First-principles data

* ordered Mg0.5Cd0.5O (P4/mmm, #123): PBE+D4 (remark: doubtful: it includes the strain energy of another functional's geometry) mixing enthalpy with respect to Fm-3m MgO and Fm-3m CdO 139.8 meV per atom